MgCd3Zn2O6 in P3m1; PBEsol; cell volume per atom 13.9 Å3/atom
Ga7P5Sb2 in R3m; r2SCAN; cell volume per atom 22.6 Å3/atom
Nb2Mo3 in I4/mmm; PBEsol; cell volume per atom 16.1 Å3/atom
ZrTi2InC in P4/mmm; PBEsol; cell volume per atom 16.1 Å3/atom
Ga3AlP2Sb2 in R3m; SevenNet-0 (machine-learned potential); cell volume per atom 25.1 Å3/atom
MgTiAg4 in Cmmm; PET-OMAD-S (machine-learned potential); cell volume per atom 16.7 Å3/atom
Al6N5P in P31m, (0001) in-plane biaxial strain of +2.4%; PET-OMAD-S (machine-learned potential); cell volume per atom 12.2 Å3/atom
NiAlP in F-43m; r2SCAN; cell volume per atom 13.4 Å3/atom
LaRu2Ga2B in P4/mmm; MS2; cell volume per atom 16.2 Å3/atom
Ga5PAs4 in I-4; r2SCAN; cell volume per atom 22.2 Å3/atom
TiTaCSi in Pmm2; PBEsol; cell volume per atom 13.7 Å3/atom
ZrTi5N6 in P-3m1; PBEsol; cell volume per atom 9.7 Å3/atom